Computed values

When calcium substituting for sodium in NaCrF6 (sodium chromium fluoride) (No. 225) (on 1 of 4 sublattice sites) is calculated with r2SCAN+rVV10 (remark: doubtful: the run may have ended in a false, metastable or unconverged electronic or spin state), the density of states within about 0.4 eV of the Fermi level is 0.391 states/eV per atom. When a neutral vacant lanthanum site (next to 8 Cu and 4 Pd) in La-Pd-Cu compound La2PdCu3 (No. 69) (simulation box of 36 atoms) is calculated with GGA-PBEsol, the density of states within about 0.4 eV of the Fermi level is 0.588 states/eV per atom. When Zr2AlC (Cmcm) is calculated with r2SCAN+D3(BJ)-ATM+SOC, the density of states within about 0.4 eV of the Fermi level is 0.351 states/eV per atom. When T′-La2CuO4 (I4/mmm) is calculated with rMS-RPBEl, the density of states within about 0.4 eV of the Fermi level is 0.141 states/eV per atom. We ran v2-sregTM on gallium substituting for niobium in 2H-NbSe2 (on 1 of 8 sublattice sites) and found that its density of states within about 0.4 eV of the Fermi level is 0.496 states/eV per atom. When Zr3RhNiAuZn3 (P3) is calculated with OFR2, the density of states within about 0.4 eV of the Fermi level is 0.646 states/eV per atom. When Mn3Co4Si (manganese cobalt silicide) (No. 139) is calculated with GGA-PBEsol, the density of states within about 0.4 eV of the Fermi level is 0.588 states/eV per atom, the spin polarisation near the Fermi level is 79.08 % and the largest spin moment on one atom is 2.821 μB. We ran HSE06 hybrid DFT on germanium substituting for oxygen (site 1 of 3) in γ-Ti3O5 (on 1 of 20 sublattice sites) (remark: doubtful: the average over energy may be far from the value at the Fermi level itself, and can even change the other way) and found that its density of states within about 0.4 eV of the Fermi level is 0.055 states/eV per atom. We ran DFT-LDA on Ti3MoSi4 (titanium molybdenum silicide) (No. 47) and found that its density of states within about 0.4 eV of the Fermi level is 0.648 states/eV per atom. We ran r2SCAN meta-GGA on iridium substituting for cobalt (site 1 of 2) in La-Y-Co compound LaYCo2 (No. 5) (on 1 of 14 sublattice sites) and found that its density of states within about 0.4 eV of the Fermi level is 1.079 states/eV per atom. When LaIrSiN (No. 129) is calculated with v2-sregTM, the density of states within about 0.4 eV of the Fermi level is 0.328 states/eV per atom. When V-phase Sc2AlSi2 is calculated with HSE06 hybrid DFT, the density of states within about 0.4 eV of the Fermi level is 0.266 states/eV per atom. When a neutral zirconium interstitial in Zr-Bi compound Zr4Bi3 (No. 220) (simulation box of 28 atoms) is calculated with GGA-PBEsol, the density of states within about 0.4 eV of the Fermi level is 0.715 states/eV per atom. When silicon substituting for germanium in CoNiGe4 (cobalt nickel germanide) (No. 69) (on 1 of 16 sublattice sites) is calculated with optB88-vdW, the density of states within about 0.4 eV of the Fermi level is 0.389 states/eV per atom. We ran GGA-PBEsol on the neutral nitrogen interstitial in Ca-La-Sn compound Ca3LaSn12 (No. 123) (simulation box of 32 atoms) and found that its density of states within about 0.4 eV of the Fermi level is 0.453 states/eV per atom. When Zr3O (zirconium oxide) (No. 167) is calculated with mBEEF, the density of states within about 0.4 eV of the Fermi level is 0.538 states/eV per atom.